Calculated properties

With r²SCAN, we obtain for the carbon–sodium complex (C_Si–Na_i) in Si (total magnetic moment 0 μB for q = +1 and 1 μB for q = 0) (remark: a lower electronic state was found; one charge is never the lowest (negative U); the pair isn't bound at some charges; one vibration describes it poorly; from an extrapolated curve; such barriers missed their lab check, and real ones can be far lower) a classical e⁻ capture barrier (CCD curve crossing, q_initial = +1) of 0.29 eV.
With ωB97M-V//ωB97X-D3(BJ), we obtain for gaseous FeCpMe(CO)2 (name: dicarbonyl(cyclopentadienyl)(methyl)iron) (remark: not checked against measurements) a vertical ionization potential of 7.57 eV, an adiabatic ionization energy (AIE) of 7.23 eV and an anion VDE of 0.79 eV.
Calculations on the silicon–tellurium complex (SiGa–TeP) in GaP (most stable configuration of each charge state) with HSE06 (remark: the pair may not be bound; not checked against measurements) yield a thermodynamic transition level ε(+2/0) relative to the valence band maximum at a hydrostatic volumetric strain of -1.5% of 1.468 eV, a thermodynamic transition level ε(+2/0) relative to the valence band maximum at a hydrostatic volumetric strain of +1.5% of 1.488 eV, a charge transition level ε(+2/0) relative to the VBM at -2% biaxial strain in the (001) plane, most favorable defect orientation of 1.378 eV, a charge transition level ε(+2/0) relative to the VBM at +2% biaxial strain in the (001) plane, most favorable defect orientation of 1.354 eV, a thermodynamic transition level (+2/0) relative to the valence band maximum, uniaxial stress along [110] giving -1% strain, energetically preferred orientation of 1.409 eV and a thermodynamic transition level (+2/0) relative to the valence band maximum, uniaxial stress along [110] giving +1% strain, energetically preferred orientation of 1.443 eV.
With r2SCAN+rVV10//rev-vdW-DF2, we obtain for the reaction WCl6* + Si* → WCl5* + SiCl* on Si-terminated tetragonal WSi2(112) precovered with 14.5 Si per nm² (1.24 nm² cell) (remark: this method puts whole depositions too far uphill; the layer rearranges into a lower form than its reference; an adsorbed state may be short-lived; the surface itself rearranges; the search may have missed a lower arrangement of the layer) a ΔE of reaction with adsorbates at infinite separation of -1.56 eV.
With PBEsol ΔSCF on r2SCAN+rVV10 geometries, we obtain for an I atom (bonded to Ti, and to 3 Ir of the surface; one of 2 alike) of intact adsorbed TiI4 on Ir(111), with a quarter layer of O in fcc hollows (2×2) (coverage 0.98 per nm²) (remark: not checked against measurements; at best metastable, as a reacted form is lower; a bond of the surface opens) a core-level I 3d5/2 binding-energy shift (relative to I bonded to Ti in gaseous titanium tetraiodide, after adding the adsorbate-free surface's work function) of -0.63 eV.
With HISS, we obtain for interstitial O near the interface of amorphous ZrO2 on amorphous Al2O3 (2.6 Å into the amorphous Al2O3 from interface 2, bonded to 2 Al + 1 O at charge +2, bonded to 3 Al at charge -2) (remark: one site in one model; a metastable level in HSE06; the same calculation in HSE06 missed its lab check) a Fermi level above the amorphous ZrO2 VBM at which charge states +2 and +1 have equal formation energy of 1.96 eV and a Fermi level above the amorphous ZrO2 VBM at which charge states +1 and 0 have equal formation energy of 1.20 eV.
With r2SCAN-D4/SMD//B3LYP-D4, we obtain for the aqueous-phase reaction of HF plus H3O⁺ with the tin silicate model cluster SnF3–OSi(OH)3 that breaks the Sn–O bond (via initial addition of the incoming ligand to the metal, 1 M etchant as a preformed complex, 3 added explicit waters) (remark: this method missed its lab check; the metal has fewer neighbors than in many solids, so may react far more easily than its film; the metal may hold too few waters; ωB97M-V's barriers on metals are below measured ones; forms with a further bridge, which can be much lower, were left out) a Δ‡G at 25 °C (greatest increase from the reactants or any preceding local minimum) of 31.3 kJ mol⁻¹ and a log₁₀(k_TST/s⁻¹) per bond (25 °C, [preassociated etchant] = 1 M) of 7.3.
Calculations on the protolytic elimination of HCl from SiH2ClNH2 + NH3 to form SiH2(NH2)2 in the gas phase with ωB97M-V//ωB97X-D3(BJ) yield a molar reaction enthalpy ΔrH at T = 298 K of 43.2 kJ mol⁻¹, a Gibbs free energy of reaction at 100 °C and 1 bar of 44.5 kJ mol⁻¹, a Gibbs free energy of reaction at 200 °C and 1 bar of 44.6 kJ mol⁻¹, a Gibbs free energy of reaction at 300 °C and 1 bar of 44.5 kJ mol⁻¹ and a Gibbs free energy of reaction at 400 °C and 1 bar of 44.2 kJ mol⁻¹.